Calculated properties

When AlSbSe₄ in C2/m is calculated with r2SCAN+D3(BJ)-ATM, the DOS within ~0.4 eV of E_F is 0.454 states/eV per atom.